β-Si3N4 (P63/m), Hf on Si's site, neutral, averaged over directions / HSE06 (partly with r2SCAN force constants) + T-matrix and Boltzmann transport (remark: the same calculation in r2SCAN missed its lab check; this method makes the pure crystal's conductivity far too high) / lattice thermal conductivity κL (300 K, 1e17 defects/cm³): 202 W m⁻¹ K⁻¹ / κ_lat(300 K) at a defect concentration of 1×10¹⁸ cm⁻³: 188 W m⁻¹ K⁻¹ / lattice thermal conductivity at 300 K for a defect concentration of 1 × 10¹⁹ cm⁻³: 135 W m⁻¹ K⁻¹ / κL at 300 K with 1 × 10²⁰ defects/cm³: 56.2 W m⁻¹ K⁻¹
amorphous 2:1:1 indium-gallium-zinc oxide, O atom (bonded to 1 In and 2 Ga; 3.21 Å from the defect) at interstitial H (charge +1; as a hydroxyl; nearest metals Ga at 2.5 Å, Zn at 2.6 Å, In at 2.7 Å, Zn at 2.8 Å and In at 3.0 Å) / LAK on r2SCAN geometries (remark: such values missed their lab check; a learned potential made the glass; includes a lasting rearrangement of the glass) / ¹⁷O quadrupole coupling C_Q (eQV_zz/h): 5.62 MHz
O2 on an amorphous SiO2 surface with an Si-CH3 density of 4.1 nm⁻², undissociated, 0.69 molecules/nm² / rev-vdW-DF2//r2SCAN+rVV10 (remark: not checked against measurements; one small patch, and a learned potential made the glass; at best metastable, as a reacted form is lower in r2SCAN+rVV10) / ΔE_ads (negative means binding): -0.10 eV
elementary step CH3C(CH2)NH2* + * → CH2C(CH2)NH2* + H* on Cu(111) / harmonic transition-state theory on rev-vdW-DF2 (remark: this method missed its lab check on barriers) / log10 of the forward rate constant in s⁻¹ at 200 °C: 1.7 / log10 of the forward rate constant in s⁻¹ at 300 °C: 3.5 / log10 of the forward rate constant in s⁻¹ at 400 °C: 4.8 / log10 of the reverse rate coefficient in s⁻¹ per surface site at 300 °C, for unit coverages of the reacting species: 7.1 / log₁₀ of the surface reaction probability per collision from the gas phase at 300 °C: -6.1
clean Mo(110) surface, C atom (in C6H18HfN3; bonded to 3 H and N; C-N 1.45 Å) of the adsorbed product of the step Hf(NMe2)4 → Hf(NMe2)3* + NMe2*, adsorbed at an areal density of 0.89/nm² / r2SCAN ΔSCF on r2SCAN+rVV10 geometries (remark: its lab check passed, but had no case like this; the product may have lower forms; the hole is probably overscreened in this small cell; a charge-transfer final state, so the main line may lie higher) / carbon 1s electron binding energy below the Fermi level after calibration against a single experimental peak: 285.89 eV
a-In-Ga-O (cation ratio In:Ga = 1:5), Ga atom (bonded to 6 O; 3.36 Å from the defect) at an O vacancy holding two H (charge +2; as one H on metal and a hydroxyl; the missing O was bonded to 1 In and 3 Ga; nearest metals Ga at 1.9 Å, Ga at 2.2 Å, Ga at 2.3 Å, In at 2.5 Å and Ga at 3.6 Å) / r2SCAN meta-GGA (remark: such values missed their lab check; a learned potential made the glass) / ⁷¹Ga quadrupole coupling C_Q (eQV_zz/h): 14.5 MHz / EFG asymmetry parameter η: 0.67
SiO2/Si0.5Ge0.5(001) stack (unstrained substrate), Si atom (bonded to 3 Si at 2.28 to 2.33 Å and 1 Ge at 2.40 Å; 2.3 Å into the Si0.5Ge0.5 from the interface) in a stack / PBEsol ΔSCF on HSE06 geometries (remark: atoms' shifts narrowly missed their lab check; one small model of the interface; the alloy is an ordered stand-in; the frozen core made Si's shifts 12% too large in test molecules) / Si 2p binding energy shift relative to the average inside the Si0.5Ge0.5 layer: -0.58 eV / initial-state contribution to the Si 2p core-level shift relative to the mean line inside the Si0.5Ge0.5: -0.72 eV / final-state part of the Si 2p CLS (vs. Si0.5Ge0.5 interior mean): 0.14 eV
the gas-phase dissociation EtCOOH → CH3CH2CO + OH, parent molecule: propionic acid / PBE0-D3(BJ)//ωB97X-D3(BJ) (remark: not checked against measurements) / 0 K bond dissociation energy: 4.61 eV
reaction Al(N(CH3)2)2(acac)* → Al(N(CH3)2)(acac)* + N(CH3)2* on Al-terminated θ-CuAl2(001), acac: acetylacetonate / RPBE//rev-vdW-DF2 (remark: this method puts whole depositions too far uphill) / ΔE of reaction with adsorbates at infinite separation: -0.11 eV
Ba-substituted perovskite SrTiO3 (3 Ba on Sr sites per 4 formula units), lowest arrangement found, (110) film at 0% biaxial strain, space group Pm, pseudocubic axes a ≤ b, single domain at 0 K and fixed strain / DFT (PBEsol) (remark: the same calculation in r2SCAN+rVV10 missed its lab check; for one orientation of the dopants; the cell is polar, so this may be a frozen ferroelectric's response; omits the quantum motion that keeps real SrTiO3 non-polar) / avg. static dielectric constant κ: 75.3 / static dielectric constant perpendicular to the film: 58.5 / εs along a: 75.1 / b-axis static dielectric constant: 75.1 / static permittivity εc: 75.6
MgO (Fm-3m), Zn on Mg's site, neutral, 1e20 defects/cm³ / HSE06 (partly with r2SCAN force constants) + T-matrix and Boltzmann transport (remark: the same calculation in r2SCAN missed its lab check) / average inverse relaxation time for phonon-defect scattering at 2 THz (mass term only): 0.32 ns⁻¹ / average inverse relaxation time for phonon-defect scattering at 3 THz (mass term only): 2.4 ns⁻¹ / average inverse relaxation time for phonon-defect scattering at 4 THz (mass term only): 14 ns⁻¹ / average inverse relaxation time for phonon-defect scattering at 6 THz (mass term only): 170 ns⁻¹ / average inverse relaxation time for phonon-defect scattering at 8 THz (mass term only): 37 ns⁻¹ / average inverse relaxation time for phonon-defect scattering at 12 THz (mass term only): 19 ns⁻¹
two-atom system of uncharged Cs and W in free space, pair potential normalized to the Coulomb repulsion of the bare nuclei, lowest electronic state obtained / scalar-relativistic r2SCAN (remark: not checked against measurements; lacks spin-orbit coupling, which matters here) / screening function φ(1.2 Å): 0.00286 / screening function φ(1.3 Å): 0.00208 / screening function φ(1.4 Å): 0.00150 / screening function φ(1.5 Å): 0.00108 / screening function φ(1.6 Å): 0.000775 / screening function φ(1.8 Å): 0.000391
non-crystalline InGaZnO4, O atom (bonded to 1 In, 1 Ga and 1 Zn; 3.90 Å from the defect) at interstitial H (charge +1; as a hydroxyl; nearest metals Zn at 2.5 Å, Ga at 2.5 Å, In at 2.6 Å, Zn at 2.6 Å and In at 2.9 Å) / r2SCAN meta-GGA (remark: not checked against measurements; a learned potential made the glass; includes a lasting rearrangement of the glass; without the cell's charged background, about 0.2 eV higher per unit of positive charge; with the core hole its sign may differ) / O 1s BE shift (initial state only) vs. mean O BE of the defect-free film: 0.04 eV / initial-state O 1s core-level shift (CLS) from the same atom's binding energy in the pristine structure: 0.24 eV
Si2ON2 (Cmc21), B on O's site / DD-RSH-CAM (remark: a further charge may be stable) / most positive stable charge state: 3 e / lowest stable defect charge state: -2 e
isolated Ge adatom on the clean p(2×2) buckled-dimer Si(100) surface / transition-state theory on PBEsol with r2SCAN+rVV10's prefactor (remark: the same calculation in r2SCAN+rVV10 missed its lab check on barriers; probably depends on the cell's size) / Γ_hop per path in the easiest direction at 25 °C: 280000 s⁻¹ / Γ_hop per path in the easiest direction at 100 °C: 7.5e+06 s⁻¹ / Γ_hop per path in the easiest direction at 250 °C: 3.2e+08 s⁻¹ / Γ_hop per path in the easiest direction at 400 °C: 2.6e+09 s⁻¹
Cp adsorbed on Al/Ni-terminated NiAl(110) precovered with 6.4 Al(CH3) per nm², 0.94 nm² surface supercell / rev-vdW-DF2 (remark: this method missed its lab check on clean surfaces; it binds differently on the clean surface) / shift in adsorption energy vs. the clean surface (positive if weaker): 1.72 eV
Cl on S's site with added H near the interface of amorphous HfO2 on monolayer MoS2, interface 1, 1.3 Å deep in the monolayer MoS2 / HISS (remark: one site in one model; includes a wider rearrangement of the stack; its depth differs with its charge; not checked against measurements) / binding energy (positive if bound) relative to a free H atom (Fermi level at the CBM of monolayer MoS2): 2.22 eV
Si-terminated PtSi(011) slab with Cl substituted at one Si site 5.1 Å below the surface, c > a > b cell setting / rev-vdW-DF2 (remark: this method missed its lab check on pure metals) / E_sub (Cl from HCl(g) − ½H2(g), Si to Si(s)): 3.01 eV
gaseous BHMe2, name: dimethylborane / PBE0-D3(BJ)//ωB97X-D3(BJ) / IP_vert: 11.03 eV / adiabatic IE: 10.01 eV
H/GaN(0001), with the reaction site excluded from the H coverage, reaction NH3(g) + CH3* → NH2* + CH4(g) (exchange with a surface group; the molecule's H atom bonds to the surface group's C atom, and the rest of the molecule stays on the surface) at a surface In atom next to Ga, fractional H surface coverage 0.75, Ga-H at a neighbouring site, slab supercell with 1.05 nm² surface area per side / r2SCAN+rVV10 / Bader charge of the reacting In atom at the transition state: 1.60 e / Bader charge of the reacting C atom at the transition state: -0.41 e / Bader charge of the reacting N atom at the transition state: -1.26 e / Bader charge of the reacting H atom at the transition state: 0.33 e
MoSSe/WSe2 heterobilayer with AbA BcB stacking (top layer Se-Mo-S from the bottom up), stacking listed bottom to top, anions in uppercase, layers strained to a common in-plane lattice constant / HSE06 on r2SCAN+rVV10 geometries (remark: not checked against measurements) / calculated bandgap: 1.66 eV
clean GaAs(001) with the β2(2×4) reconstruction, reaction In(CH3)3(g) → In(CH3)2* + CH3* (dissociative adsorption; In(CH3)2 goes to the As atom and CH3 to the Ga atom) at a threefold atom at the trench's edge and the dimer atom that it bears (bare Ga and bare As), surface cell area 2.55 nm² / RPBE//r2SCAN+rVV10 (remark: not checked against measurements) / E_ads of the unreacted molecule (negative = bound): 0.20 eV / reaction energy relative to the separated reactants: -0.72 eV
rutile TiO2 with 2 Ge for Ti in 8 formula units, one quasi-random cell, stress-free / HSE06 on r2SCAN+rVV10 geometries (remark: not checked against measurements) / formation energy from 0.75 rutile TiO2 and 0.25 rutile GeO2: 63.3 meV per formula unit
Ru(PF3)* dissociation into Ru* and PF3* on P-precovered Ru(0001) (5.9 P/nm²), 1.02 nm² surface supercell / RPBE//rev-vdW-DF2 (remark: this method puts whole depositions too far uphill; the surface itself rearranges; an adsorbed state may be short-lived) / ΔE of reaction with adsorbates at infinite separation: 0.75 eV
vacancy of B beside an adatom of H in free-standing monolayer h-BN / HSE06 hybrid DFT (remark: a charge is only barely stable) / stable charge state at midgap Fermi level: -1 e / maximum stable charge state: 0.00 e / lowest thermodynamically stable charge state: -2 e
ZB InP, P-site H, neutral, off-site H, vacancy–interstitial-like, defect concentration 1×10²⁰ cm⁻³ / PBEsol (partly with r2SCAN force constants) + T-matrix and Boltzmann transport (remark: the same calculation in r2SCAN missed its lab check) / mean defect scattering rate of 0.5 THz phonons: 0.20 ns⁻¹ / mean defect scattering rate of 1 THz phonons: 7.4 ns⁻¹ / mean defect scattering rate of 1.5 THz phonons: 63 ns⁻¹ / mean defect scattering rate of 2 THz phonons: 68 ns⁻¹ / mean defect scattering rate of 3 THz phonons: 110 ns⁻¹
w-Al0.67Sc0.33N(0001) capacitor (Nb(110) electrodes, shorted, V = 0), bcc niobium constrained to the film's in-plane cell, ordered alloy 8 cationic layers thick with minority cations along zigzag chains, one domain, sharp interfaces / PBEsol on r2SCAN+rVV10 geometries (remark: not checked against measurements; the electrode is strained by up to 5.1%) / normal component of the electric field within the film (negative if directed against the polarisation): 0.5 MV/cm
reaction Al(CH3)(Cp)* → Al(CH3)* + (Cp)* on Al-terminated Al3Ti(110) / rev-vdW-DF2 / d(Al–C) at the transition state for the bond being cleaved: 2.54 angstrom / absolute value of the transition-state imaginary frequency, frozen slab: 29 cm-1 / Bader charge on the adsorbate in the transition state (net): -0.61 e / ZPE correction to the forward barrier: -0.03 eV
B-O5Ta2, O-site H, 8f Wyckoff site, 2 Ta neighbours, mean distance 1.92 Å / DD-RSH-CAM (remark: this method missed its lab check on levels) / free-to-bound emission linewidth at 300 K (hole capture in charge state 0): 0.71 eV
pseudomorphic molybdenum on gold (111) / r2SCAN+rVV10 (remark: this method missed its lab check on wetting) / energy cost per film atom of growing monolayer 1 from strain-free bulk metal (negative when wetting is favoured): 1.64 eV / layer 2 addition energy per atom, relative to the equilibrium bulk metal: -0.21 eV / layer 3 addition energy per atom, relative to the equilibrium bulk metal: 0.47 eV / difference in surface energy between the 1 ML-covered and clean substrate, film atoms referenced to the bulk metal: 3.61 J m-2 / −E_ads per atom for the first monolayer, relative to free atoms (positive = bound): 4.35 eV / energy per atom to bury the first monolayer beneath the top substrate layer: -0.79 eV
wurtzite AlN (No. 186), interstitial O atom, charge-state-specific ground-state geometry / HSE06 hybrid DFT (remark: not checked against measurements) / minimum principal component of the elastic dipole tensor for q = 0 (positive = expansive): 7.2 eV / middle principal value of the elastic dipole tensor Pij at q = 0 (positive = expands the crystal): 11.9 eV / largest principal value of the elastic dipole tensor in charge state 0 (positive for lattice expansion): 16.8 eV
Al(CH3)2BrCl* + ScBr2* -> Al(CH3)BrCl* + Sc(CH3)Br2* on Al/Sc-terminated Al3Sc (111) / RPBE//rev-vdW-DF2 (remark: this method puts whole depositions too far uphill) / ΔE of reaction with adsorbates at infinite separation: -0.25 eV